DFT results

Compound; Case; Functional; Remark; ¹¹⁵In quadrupolar coupling constant C_Q [MHz]
a-InGaZnO4 at a low density of 5.53 g/cm³; In atom (bonded to 5 O at 2.06 to 2.43 Å), defect-free, quenched sample 6; HSE06 on r²SCAN geometries; "such values missed their lab check, which had only other elements; a learned potential made the glass"; -265